Computed values

At the RPBE level, Bi migration in bulk Rh (remark: the same calculation in r2SCAN missed its lab check) shows an energy difference between substitutional Bi and the most stable state of Bi there of 0.00 eV and an energy of substitutional Bi paired with an Rh-site vacancy, relative to the lowest-energy Bi state there of 1.12 eV.